Simulation summary

The (120) surface of Mg4Zr13O30 (P-1) was studied in r2SCAN meta-GGA, where its surface formation energy equals 0.97 J m-2.

the Lu2Ge2O7(110) surface (C2/m) was studied in r2SCAN meta-GGA, where its surface formation energy equals 1.06 J m-2.

the NaTaTe2(10-13) surface (P63/mmc) was studied in r2SCAN meta-GGA (remark: may be polar), where its surface formation energy equals 0.44 J m-2.

the ZnSb2(310) surface (Pna21) was studied in r2SCAN meta-GGA (remark: may be polar), where its surface formation energy equals 0.46 J m-2.

Within r2SCAN meta-GGA, the Sr2AlIrO6(111) surface (Fm-3m) is found to have a surface formation energy of 1.66 J m-2.

Within r²SCAN+rVV10, the Au2Hg(010) surface (Immm) is found to have a surface formation energy of 0.97 J m-2.

Within r2SCAN meta-GGA, the NaMgScSe3(0001) surface (R3m) is found to have a surface formation energy of 0.55 J m-2.

Within r2SCAN meta-GGA, the ThInSnSb(001) surface (P21/m) is found to have a surface formation energy of 0.50 J m-2.

Within r²SCAN+rVV10, the (110) surface of B2P2H7F3 (P1) is found to have a surface formation energy of 0.11 J m-2.

the LiCuFeSnS4(11-1) surface (Pm) was studied in r2SCAN meta-GGA, where its surface formation energy equals 0.38 J m-2.

Within r2SCAN meta-GGA, the (100) surface of Pt2Sn2SeS (P21) is found to have a surface formation energy of 0.57 J m-2.

the ZnNiMn2O6(0001) surface (R3) was studied in r²SCAN+U, where its surface formation energy equals 0.85 J m-2.

Within r²SCAN+rVV10, the LiMg6ScO8(100) surface (Fm-3m) is found to have a surface formation energy of 1.22 J m-2.

Within r2SCAN meta-GGA, the ordered Na2AlTa0.625Nb0.375O5(012) surface (P1) is found to have a surface formation energy of 1.25 J m-2.

Within DFT (PBEsol), the Nb5TcNi2B6(710) surface (Cm) (no spin) is found to have a surface formation energy of 3.52 J m-2.

Within r2SCAN meta-GGA, the (114) surface of Mn2Ni8Ga3Al2Si (P4mm) is found to have a surface formation energy of 1.56 J m-2.

Within r2SCAN meta-GGA, the ZrCoGe(210) surface (Pnma) is found to have a surface formation energy of 1.88 J m-2.

Within r²SCAN+rVV10, the YGaH2(100) surface (Cmcm) is found to have a surface formation energy of 1.07 J m-2.

Within r²SCAN+rVV10, the LaMgSb2(111) surface (Pbcm) (remark: perhaps lowered by a distortion) is found to have a surface formation energy of 0.68 J m-2.

Within r2SCAN meta-GGA, the CsCuGeTe3(210) surface (P4cc) is found to have a surface formation energy of 0.18 J m-2.

the Sc2Tc3Ru(20-23) surface (P63/mmc) was studied in r2SCAN meta-GGA, where its surface formation energy equals 2.51 J m-2.

the LiIn4P3TeS(11-23) surface (R3m) was studied in r²SCAN+rVV10, where its surface formation energy equals 0.67 J m-2.

Within r2SCAN meta-GGA, the Ba2PbInTi2Nb2O12(100) surface (P-4m2) is found to have a surface formation energy of 0.93 J m-2.

the Nb2Ni(113) surface (Fmmm) (no spin) was studied in r2SCAN meta-GGA, where its surface formation energy equals 2.34 J m-2.

the LiPd3H4(120) surface (Pbam) was studied in DFT (PBEsol), where its surface formation energy equals 0.89 J m-2.

The (010) surface of Li3MgGeP3 (Cc) was studied in r2SCAN meta-GGA, where its surface formation energy equals 0.49 J m-2.

The (110) surface of Mg9Ag6Sb8 (F-43m) was studied in r2SCAN meta-GGA, where its surface formation energy equals 0.48 J m-2.

the AgInGaAsS2(001) surface (Imm2) was studied in r2SCAN meta-GGA (remark: may be polar), where its surface formation energy equals 1.03 J m-2.

the HfZrCu(116) surface (I4mm) was studied in r2SCAN meta-GGA, where its surface formation energy equals 2.05 J m-2.

Within r²SCAN+rVV10, the (01-14) surface of In2Sn (P-3m1) (remark: perhaps lowered by a distortion) is found to have a surface formation energy of 0.50 J m-2.

the ordered Hg0.5Zn0.5SiP2(100) surface (I-4) was studied in r2SCAN meta-GGA, where its surface formation energy equals 0.94 J m-2.

the chalcopyrite LiInTe2(100) surface (I-42d) was studied in r²SCAN+rVV10 (remark: perhaps lowered by a distortion), where its surface formation energy equals 0.52 J m-2.